1. Mn solute at the Σ5 (310)[001] STGB in bcc Mo, dopant on Mo site, 6.37 dopant atoms/nm²: PBEsol + Landauer transport (remark: the same calculation in r2SCAN missed its lab check on pure metals' clean boundaries; the functionals differ widely on the added resistance; what a magnetic solute adds depends strongly on the functional; the functionals differ on the solute's moment; may not be converged) change in specific resistance relative to the clean grain boundary 0.116 fΩ m², ASR (area-specific resistance) 0.754 fΩ m², mean reflection coefficient for electrons 48.8 %, Landauer conductance divided by cross-sectional area 0.6472 ×10¹⁵ S/m²
2. H at the (10-11)[1-210] symmetric tilt grain boundary in hcp Ru, interstitial, 7.6 solute atoms per nm²: LAK + Landauer transport (remark: the same calculation in r2SCAN missed its lab check on pure metals' clean boundaries) change in specific resistance relative to the clean grain boundary 0.078 fΩ m², ASR (area-specific resistance) 0.365 fΩ m², mean reflection coefficient for electrons 37.3 %, Landauer conductance divided by cross-sectional area 1.021 ×10¹⁵ S/m²
3. Co-decorated Σ5 (210)[001] symmetric tilt GB in face-centred cubic Cu, dopant on Cu site, 1.17 dopant atoms/nm²: PBEsol + Landauer transport (remark: the same calculation in r2SCAN missed its lab check on pure metals' clean boundaries; the solute hardly binds there; the solute's site lies off the boundary plane; the functionals differ widely on the added resistance; what a magnetic solute adds depends strongly on the functional; may not be converged) change in specific resistance relative to the clean grain boundary 0.115 fΩ m², ASR (area-specific resistance) 0.255 fΩ m², mean reflection coefficient for electrons 22.8 %, Landauer conductance divided by cross-sectional area 0.8950 ×10¹⁵ S/m²
4. Σ3 (112)[1-10] symmetric tilt grain boundary of CsCl-structured NiAl with substitutional Ru on Ni sites, solute coverage of 2.49 nm⁻²: PBEsol + Landauer transport (remark: the same calculation in r2SCAN missed its lab check on pure metals' clean boundaries; may not be converged) change in specific resistance relative to the clean grain boundary 0.177 fΩ m², ASR (area-specific resistance) 0.457 fΩ m², mean reflection coefficient for electrons 32.5 %, Landauer conductance divided by cross-sectional area 0.7095 ×10¹⁵ S/m²